Computed values

[DFT-LDA] NbNi4Al (space group F-43m): theoretical E_g = 0.00 eV
[DD-r2SCANH] Cs2NaScCl6 double perovskite (space group Fm-3m), +2% biaxial strain in the (001) plane, other dimensions held: theoretical E_g = 7.76 eV
[optB88-vdW] MnPtCu2 (space group P4/mmm), at 2.5 GPa: theoretical E_g = 0.00 eV
[vdW-DF] InAl2N3 (space group Amm2): theoretical E_g = 1.84 eV
[AM05] Au6 In1 Sn2 (space group C2/m, no. 12): theoretical E_g = 0.00 eV
[HSEsol] Br3 Cs3 Mo1 O3 (space group R3, no. 146): theoretical E_g = 3.87 eV
[optB86b-vdW] LaIrSi2 (space group Cmcm): theoretical E_g = 0.00 eV [experimental value: band gap = 0 eV (oC16 (CeNiSi2 type), a metal, no gap)]
[sX-LDA] Cs2SiF6 (space group Fm-3m), +2% biaxial strain in the (111) plane: theoretical E_g = 9.19 eV
[r²SCAN] B1 Ir1 (space group Cmcm, no. 63), +1.5% isotropic strain within the (010) plane: theoretical E_g = 0.00 eV
[r²SCAN] As1 Te1 U1 (space group I4/mmm, no. 139): theoretical E_g = 0.00 eV [experimental value: band gap = 0 eV (UGeTe type, metallic, no gap)]
[GW (G0W0 from r2SCAN)] Al3 As4 In3 P2 (space group Cm, no. 8), pressurized to 1 GPa: theoretical E_g = 1.82 eV
[GGA-PBEsol] BaCa3Ge4O12 (space group Pm), -2.4% biaxial strain in the (100) plane: theoretical E_g = 1.67 eV
[r2SCAN+SOC] LaMnPtGe2 (space group I-4m2), -2% biaxial strain in the (001) plane: theoretical E_g = 0.00 eV
[HSEsol] Mg2 O6 Sb1 Y1 (space group R3, no. 146), +3.6% [0001]/[1-100] shear strain: theoretical E_g = 5.22 eV
[DD-r2SCANH+SOC] ordered WS1.5Se0.5 (space group R3m, no. 160), -1.2% isotropic strain within the (0001) plane: theoretical E_g = 1.28 eV
[revTPSS] Hf1 Nb1 S3 Te1 (space group P3m1, no. 156), [1-100] axis strained uniaxially by +0.75%: theoretical E_g = 0.00 eV
[HSEsol] Co2 Mn1 Pd1 (space group P3m1, no. 156): theoretical E_g = 0.00 eV
[r²SCAN] Co1 O6 Pd1 Sr1 (space group P-31c, no. 163): theoretical E_g = 0.00 eV
[HSE] In1 Sr1 (space group Pm-3m, no. 221): theoretical E_g = 0.00 eV
[HSE] Ge1 Mn1 O2 (space group Cmc2_1, no. 36), +1% isotropic strain within the (010) plane: theoretical E_g = 2.41 eV
[GGA-PBEsol] B5 N4 Sb1 (space group Imm2, no. 44), at the lattice parameters of B5N4As: theoretical E_g = 0.00 eV
[HSE] Cu4 Pb4 S1 Se4 Te1 (space group P-1, no. 2), -2.4% isotropic strain within the (100) plane: theoretical E_g = 0.27 eV
[HSE] ordered Cd0.75Hg0.25Te (space group Fmm2, no. 42), +1.5% axial strain along [110] at fixed cross-section: theoretical E_g = 1.01 eV [experimental value: Cd0.75Hg0.25Te (alloy, F-43m): optical gap = 1.15 eV (film, electrodeposited as x = 0.72, annealed at 300 C with Hg loss, optical absorption)]
[HSE12] Bi2 Ge3 Te6 (space group R3m, no. 160), +1.5% axial strain along [11-20] at fixed cross-section: theoretical E_g = 0.00 eV [experimental value: unstrained Bi2 Ge3 Te6 (R-3m): band gap = 0.24 eV (0 K)]
[HSE] Ba2 Cu6 In1 (space group P-3m1, no. 164): theoretical E_g = 0.00 eV
[HSE] Au1 Cu1 Pd4 Sn2 (space group Pmmm, no. 47), -1.5% isotropic strain within the (001) plane: theoretical E_g = 0.00 eV
[optPBE-vdW] ZrSnSe4 (space group P2/m), on the lattice of ZrTiSe4: theoretical E_g = 0.00 eV
[LDA+U] O6 Pb1 Sn1 Ti2 (space group Fm-3m, no. 225), pressurized to 8 GPa: theoretical E_g = 1.48 eV
[WC] Co1 Pd1 Ru2 (space group P4/mmm, no. 123): theoretical E_g = 0.00 eV
[TASK] ordered ZnS0.25Te0.75 (space group P-43m, no. 215): theoretical E_g = 2.28 eV
[HSE] Bi2 Cs1 K1 Zn2 (space group P-3m1, no. 164): theoretical E_g = 0.00 eV
[HSE] Al4 As3 In2 Sb3 (space group P3m1, no. 156), at the lattice parameters of Ga2Al4Sb3As3: theoretical E_g = 0.43 eV